NH-terminated TiN(111) (a full NH monolayer on the sites of the next N layer), reaction N-H* + HfCp(NMe2)3 → N-Hf(C5H5)(NMe2)2* + HNMe2 (HfCp(NMe2)3 = (cyclopentadienyl)tris(dimethylamido)hafnium), 0.93 nm² slab cell, gas phase at 10 Pa / transition-state theory on rev-vdW-DF2//r²SCAN+rVV10 (remark: this method missed its lab check on sticking probabilities; a higher saddle may lie on the way; crowded by its periodic images; the saddle covers only part of the step) / log10(net TOF / s⁻¹) at 150 °C, without competing reactions -18.3 / log10(net TOF / s⁻¹) at 250 °C, without competing reactions -15.9 / log10(net TOF / s⁻¹) at 350 °C, without competing reactions -14.2 / log10(net TOF / s⁻¹) at 450 °C, without competing reactions -13.0
W (110), bare, reaction Mo(MeCp)(CO)2(NO) → Mo(MeCp)(CO)(NO)* + CO* (Mo(MeCp)(CO)2(NO) = dicarbonyl(methylcyclopentadienyl)(nitrosyl)molybdenum) at a full inhibitor layer of butanethiol (bound by BuSH → C4H9S* + ½ H2; 6.1 per nm²), 1.48 nm² periodic slab model / r²SCAN+rVV10 (remark: not checked against measurements; the inhibitors move aside, over an unknown barrier; the top may be a constrained point on the way into the layer) / transition-state energy relative to the separated reactants 4.65 eV / ΔE‡ shift of the TS level by the inhibitor (inhibited − uninhibited, best site on each) 11.26 eV
α-cristobalite SiO₂(101) surface with a single-silanol density of 4.9 nm⁻², reaction O-H* + Hf(MeCp)2Me(OMe) → O-Hf(MeCp)2(OMe)* + CH4 (Hf(MeCp)2Me(OMe) = methoxo(methyl)bis(methylcyclopentadienyl)hafnium), 1.63 nm² periodic slab model / rev-vdW-DF2//r²SCAN+rVV10 (remark: r2SCAN+rVV10 missed its lab check on barriers) / activation energy from the adsorbed state 0.91 eV / transition-state energy relative to the separated reactants -0.09 eV
amorphous HfO₂ with 6.7 OH per 100 Å² of surface, reaction O-H* + Hf(NMe2)4 → O-Hf(NMe2)3* + HNMe2 (Hf(NMe2)4 = tetrakis(dimethylamido)hafnium) at a full inhibitor layer of (3-aminopropyl)triethoxysilane (bound by APTES + H* → SiC7H18NO2* + C2H6O; 1.7 per nm²), less one molecule per cell,, 1.19 nm² slab cell, gas phase at 10 Pa / transition-state theory on ωB97M-V//r²SCAN+rVV10 (remark: not checked against measurements; one patch of a glass that a learned potential made; the reference layer relaxed to a lower form; with estimated vibrations) / E_a(from adsorbed state, 250 °C) in the Arrhenius rate law 0.39 eV / lg(k/s⁻¹) for the reaction starting from the adsorbed state, 250 °C 9.4 / log10 k_r (reverse reaction, k_r in s⁻¹) at 250 °C 7.4 / log10 of the reactive uptake coefficient at 250 °C 0.0
Ru (0001), bare, reaction Hf(NMe2)4 → C8H23HfN4* + H* (by C-H scission; Hf(NMe2)4 = tetrakis(dimethylamido)hafnium) at a full inhibitor layer of butylsilane (bound by SiH3(nBu) → SiC4H10* + H2; 6.3 per nm²), less one molecule per cell,, 1.57 nm² periodic slab model / rev-vdW-DF2//r²SCAN+rVV10 (remark: not checked against measurements; a surface atom is drawn up, over an unknown barrier; from a constrained structure, not a true saddle; the reference layer relaxed to a lower form) / transition-state energy relative to the separated reactants 5.42 eV / activation energy from the adsorbed state 5.97 eV / ΔE‡ shift of the TS level by the inhibitor (inhibited − uninhibited, best site on each) 8.26 eV
Cu (111), bare, bis(ethylcyclopentadienyl)ruthenium adsorbed on a full inhibitor layer of isopropanol (bound by iPrOH → C3H7O* + ½ H2; 3.4 per nm²), 1.48 nm² slab cell, gas phase at 10 Pa / transition-state theory on optB88-vdW//r²SCAN+rVV10 (remark: not checked against measurements; with estimated vibrations) / lg θ_eq for molecular adsorption at 250 °C, with no reactions considered -7.6